Simulation summary

When CrB-type ZrAl with a smooth, uncontaminated (001) surface (primitive 2D unit cell of the surface) is calculated with LAK + Boltzmann transport (remark: the same calculation in r2SCAN missed its lab check on pure metals), the 1 - p (0 for a specular surface) is 0.052, the dρ/d(1/t) per surface in the thick-film limit, averaged over transport directions is 1.16 μΩ cm nm, the resistivity increase due to surface scattering times film thickness, per surface, for thick films carrying current along [100] is 0.36 μΩ cm nm, the resistivity increase due to surface scattering times film thickness, per surface, for thick films carrying current along [010] is 1.95 μΩ cm nm, the degree of diffuse electron scattering 1 - p without relaxation (0 when purely specular) is 0.064 and the surface-scattering contribution to the resistivity–thickness product per surface, thick-film limit, for fully diffuse scattering (p = 0) is 22.42 μΩ cm nm.